Computed values

Within r²SCAN+rVV10, Mn/Cu(100) (single adatom) (remark: this method missed its lab check on metal adatoms) is found to have an adsorption energy relative to the free atom (negative = bound) of -2.823 eV. An O atom (bonded to 1 In and 2 Ga at 1.84 to 2.06 Å) in amorphous multicomponent oxide with In, Ga and Zn cations in a mole ratio of 2:1:1 (undefected host, quenched structure no. 3) was studied in r²SCAN with semicore states (remark: such values missed their lab check; a learned potential made the glass), where its ¹⁷O quadrupole coupling C_Q (eQV_zz/h) equals 5.24 MHz. Cu at the Ga position in gallium nitride (orientation-averaged, 1E20 defects/cm3, defect charge -1 e, 1 unpaired e⁻, free-carrier scattering not included) was studied in PBEsol (partly with r²SCAN force constants) + T-matrix and Boltzmann transport (remark: the same calculation in r2SCAN missed its lab check on dopants that give free carriers; leaves out scattering by the defect's spin or reorientation; sensitive to a small gap between the defect's levels), where its lattice thermal conductivity at 300 K with defect scattering from the mass difference only equals 221 W/(m·K). Within ωB97X-D3(BJ), gaseous GeMe3(OPh) (name: trimethyl(phenoxy)germane) is found to have a distance from the germanium centre to a ligand carbon atom of 1.936 Å, a Ge–O interatomic distance of 1.813 Å, a minimum C-Ge-C angle of 111 degrees, a ∠(C–Ge–C)_max of 113 degrees, a smallest carbon–germanium–oxygen angle of 103 degrees and a largest C–Ge–O bond angle of 108 degrees. Within PW6B95-D3(BJ)//ωB97X-D3(BJ), the reactant complex of the gas-phase abstraction Mo(PhEt)2 + H → Mo(cyclo[C(CH2CH2)CHCHCHCHCH])(PhEt) + H2 (doublet; PhEt: ethylbenzene) (remark: not checked against measurements) is found to have a ΔH(298 K) relative to separated reactants of -1.9 kJ mol⁻¹. Within PBEsol at r²SCAN's lattice, a B interstitial in low quartz (silica) (charge state +3, C2 symmetry) is found to have an average distance between the defect B atom and 4 neighboring O atoms of 1.513 Å. Within r²SCAN on HSE06 geometries, a Ta interstitial in silicon (charge +1, spin 1, about C3v symmetry, nucleus: Si with 4 Si at 2.35 to 2.36 Å, 4.52 Å from the atom with the most spin, mean of 3 alike) (remark: the ground state is unsure; sensitive to the k-mesh) is found to have a local spin population from Voronoi analysis of 0.003 electrons. a freestanding Hf0.5Zr0.5O2 membrane with (110) faces and 12 cation layers, derived from the tetragonal P42/nmc polymorph (indexed with a = 3.6 Å, b = 3.6 Å, c = 5.2 Å, alternating Hf/Zr layers, no adsorbates) was studied in r²SCAN+rVV10 (remark: not checked against measurements; it may have no barrier to the lower form; only metastable), where its mean Bader charge of the cations in cation layer 7 from the higher-vacuum-level face equals 2.67 e, its mean Bader charge of the cations in cation layer 8 from the higher-vacuum-level face equals 2.68 e, its mean Bader charge of the cations in cation layer 9 from the higher-vacuum-level face equals 2.67 e, its mean Bader charge of the cations in cation layer 10 from the higher-vacuum-level face equals 2.67 e, its mean Bader charge of the cations in cation layer 11 from the higher-vacuum-level face equals 2.66 e and its mean Bader charge of the cations in cation layer 12 from the higher-vacuum-level face equals 2.60 e.